{"compound": "Li2TaNbO6", "space_group": "R3", "method": "DFT (LDA)", "remark": "doubtful: it includes the strain energy of another functional's geometry", "ΔE_mix vs. R3c LiTaO3 and R3c LiNbO3 [meV per atom]": 1.246}